DFT results

According to DFT-r2SCAN, Be on Ga's site next to interstitial Li in wurtzite GaN [P63mc] (charge 0) (remark: such values missed their lab check) has an initial-state N 1s core-level shift ΔEB with respect to the perfect crystal for the atom at 1.6 Å from the defect centre of -0.30 eV, a N 1s core-electron binding energy shift ΔCEBE referenced to defect-free bulk (initial-state model, mean of 2 atoms at a distance of 1.8 Å from the defect centre) of -0.24 eV, an initial-state N 1s core-level shift ΔEB with respect to the perfect crystal for the atom at 2.7 Å from the defect centre of -0.46 eV, a N 1s core-electron binding energy shift ΔCEBE referenced to defect-free bulk (initial-state model, mean of 2 atoms at a distance of 2.9 Å from the defect centre) of 0.18 eV and an initial-state N 1s core-level shift ΔEB with respect to the perfect crystal for the atom at 3.1 Å from the defect centre of 0.12 eV.
At the DFT-r2SCAN level, magnesium on the boron site adjacent to a vacancy on the nitrogen sublattice in h-boron nitride (at the measured lattice, charge -2) (remark: such values missed their lab check) shows a N 1s core-electron binding energy shift ΔCEBE referenced to defect-free bulk (initial-state model, mean of 2 atoms at a distance of 2.2 Å from the defect centre) of -3.91 eV, a N 1s core-electron binding energy shift ΔCEBE referenced to defect-free bulk (initial-state model, mean of 2 atoms at a distance of 2.5 Å from the defect centre) of -1.67 eV, an initial-state N 1s core-level shift ΔEB with respect to the perfect crystal for the atom at 2.9 Å from the defect centre of -0.65 eV and a N 1s core-electron binding energy shift ΔCEBE referenced to defect-free bulk (initial-state model, mean of 2 atoms at a distance of 3.0 Å from the defect centre) of -2.04 eV.
According to DFT-r2SCAN, hafnium on the silicon site adjacent to hafnium on the silicon site in beta-silicon nitride (charge -2) (remark: such values missed their lab check) has an initial-state N 1s core-level shift ΔEB with respect to the perfect crystal for the atom at 1.3 Å from the defect centre of -2.46 eV, an initial-state Si 2p core-level shift ΔEB with respect to the perfect crystal for the atom at 2.3 Å from the defect centre of -1.90 eV, an initial-state N 1s core-level shift ΔEB with respect to the perfect crystal for the atom at 2.6 Å from the defect centre of -2.47 eV, an initial-state N 1s BE shift vs. pristine bulk (one atom at 2.7 Å from the defect center, lower-valued of 2 distinct environments there) of -1.93 eV, an initial-state ΔEB(N 1s) w.r.t. perfect crystal (one atom at r = 2.7 Å from defect center, higher-valued of 2 site types at this r) of -1.53 eV and an initial-state Si 2p core-level shift ΔEB with respect to the perfect crystal for the atom at 2.9 Å from the defect centre of -1.54 eV.
According to DFT-r2SCAN, Zr on Al's site next to interstitial H in wurtzite AlN [P63mc] (charge 0) (remark: such values missed their lab check) has an initial-state N 1s core-level binding energy shift relative to the pristine crystal, averaged over 2 atoms at 2.0 Å from the defect center (lower value of 2 inequivalent site types at that distance) of -0.03 eV, an initial-state ΔEB(N 1s) w.r.t. perfect crystal (one atom at r = 2.0 Å from defect center, higher-valued of 2 site types at this r) of 0.20 eV, an initial-state N 1s BE shift vs. pristine bulk (one atom at 2.9 Å from the defect center, lower-valued of 2 distinct environments there) of -0.38 eV, an average initial-state N 1s core-level shift (CLS, binding-energy scale) from pristine bulk for 2 atoms in the shell 2.9 Å from the defect center, higher in value of the shell's 2 environments of -0.14 eV, an initial-state N 1s core-level shift ΔEB with respect to the perfect crystal for the atom at 3.1 Å from the defect centre of -0.05 eV and an initial-state N 1s core-level shift ΔEB with respect to the perfect crystal for the atom at 3.4 Å from the defect centre of 0.49 eV.